With transition-state theory on r²SCAN+rVV10, we obtain for the reaction Co(CO)3(NO) → O* + C3CoNO3* at a full inhibitor layer of butanethiol (bound by BuSH → C4H9S* + ½ H2; 5.6 per nm²) on clean TiN(100) surface (cell footprint 1.78 nm², gas pressure set to 10 Pa) (remark: not checked against measurements; a higher saddle may lie on the way; an unconfirmed saddle; the inhibitors move aside, over an unknown barrier; the reference layer relaxed to a lower form; with estimated vibrations) a log10 of the reverse rate constant in s⁻¹ (250 °C) of -2.8 and a log10 of the reaction probability per collision (250 °C) of -26.0.
Calculations on the reaction Mn(EtCp)2 → C14H17Mn* + H* (by C-H scission; Mn(EtCp)2 = bis(ethylcyclopentadienyl)manganese) on clean Ru(0001) surface (cell footprint 1.01 nm², gas pressure set to 10 Pa) with transition-state theory on optB88-vdW//r²SCAN+rVV10 (remark: r2SCAN+rVV10 missed its lab check on sticking probabilities; crowded by its periodic images; other bonds change too) yield a log10 of the reverse rate constant in s⁻¹ (250 °C) of 5.1.
With transition-state theory on r²SCAN+rVV10, we obtain for the reaction Co(iPr-amd)2 → C16H33CoN4* + H* (by C-H scission; Co(iPr-amd)2 = bis(N,N'-diisopropylacetamidinato)cobalt) on bare Cu(111) (1.48 nm² cell, gas at 10 Pa) (remark: this method missed its lab check on sticking probabilities; a lower, reacted state exists) a log10 of the reverse rate constant in s⁻¹ (250 °C) of 7.7 and a log10 of the reaction probability per collision (250 °C) of 0.0.